We ran PBEsol on trigonal MgZnSi2N4 (P3m1) (superlattice with 1/1 periodicity) and found that its D_calc is 3.932 g/cm3, its mean NN distance is 1.782 Å, its lattice parameter a is 3.065 Å, its cell length c is 10.48 Å, its average bond length from Zn to its 4 closest atoms is 1.978 Å and its average bond length from Mg to its 4 closest atoms is 2.000 Å.

We ran r2SCAN on rhombohedral PdRh (R-3m) (superlattice with 1/1 periodicity) and found that its near-Fermi-level density of states (DOS, window half-width ≈ 0.4 eV) is 1.537 states/eV per atom.

We ran SCAN on In2Ga2P2SbAs (Pmm2) (1 + 1 superlattice) (remark: doubtful: it includes the strain energy of another functional's geometry) and found that its ΔEf is -0.26 eV per atom.

When cubic BaTiO3 is calculated with PBE+U, the conduction-band effective mass is 0.63 mₑ. When BaTiO3 (phase not stated) is measured, the electron mass is 10 m_e (smallest effective mass, slightly oxygen-deficient).